Simulation summary

Q: What does vdW-DF2 give for LaRu4B4 in P42/n?
A: The density of states within about 0.4 eV of the Fermi level is 0.569 states/eV per atom.

Task: estimate the DFT-LDA result for Ba2 Bi2 S1 Sr2 in I4/mmm.
Answer: hole mass (harmonic mean over directions) 0.386 m_e

Q: What does PET-OMat-S (machine-learned potential) give for Au1 Ca2 Ga1 in P4/mmm?
A: The bulk modulus is 45 GPa.

Q: What does DFT (PBEsol) give for Ag2 La1 Zn1 in R-3m?
A: The bulk modulus is 70 GPa.

Task: estimate the DFT (r2SCAN) result for ordered Zn0.75Cd0.25GeN2 in P1.
Answer: electron effective mass 0.18 m_e

Q: What does rev-vdW-DF2 give for ZrW2O8 (zirconium tungstate) in C2/m?
A: The electron effective mass is 0.81 m_e.

Q: What does DFT (PBEsol) give for Cl substituting for C (next to 4 Hf, 1 Nb and 1 Ta) in Hf2TaNbC4 in I4/mmm (1 in 16)?
A: The substitution energy is 1.81 eV.

Task: estimate the PET-OMat-S (machine-learned potential) result for Bi substituting for Pb (site 2 of 2) in Pb6Se5 in C2/m (1 in 18).
Answer: substitution energy 0.53 eV